Computed values

crystal; symmetry; method; calculated energy gap [eV]
TlAcBi2O6; R3; HSE06; 3.27